When Pb2SnS2Se (Imm2, no. 44) ([100] axis strained uniaxially by +2%) is calculated with DFT-PBEsol, the cell volume per atom is 26.0 Å³/atom.
We ran GW (G0W0 from PBE) on ZrO2 (P42/nmc, no. 137) (at 6 GPa) and found that its calculated VBM–CBM gap is 5.54 eV. Experimentally, ZrO2 (tetragonal, P42/nmc) at ambient pressure has a band gap of 5.8 eV.
We ran GFN1-xTB (tight binding) on Ti2CN (R-3m) (-3% biaxial strain in the (0001) plane) and found that its cell volume per atom is 9.2 Å³/atom.
When ordered W0.25Mo0.75N (P-6m2, no. 187) is calculated with DFT-PBE, the formation energy from the elements is -0.36 eV per atom.
When BC2As (Pmm2, no. 25) ((100) biaxial strain, ε = +1%) is calculated with DFT-PBEsol, the longest B bond length in the first coordination shell is 1.700 Å and the lattice strain perpendicular to the (100) planes is -0.283 %.
When In3Pb2Se2 (R-3m, no. 166) is calculated with DFT-r2SCAN, the calculated VBM–CBM gap is 0.00 eV.
We ran PBE+D3(BJ) on MoTaSTe3 (P3m1, no. 156) and found that its formation energy from the elements is -0.51 eV per atom.
When δ-CsPbI3 (Pnma) is calculated with DFT-PBEsol (remark: doubtful: the k-points may have missed a band edge, or a crossing of bands), the calculated VBM–CBM gap is 2.39 eV.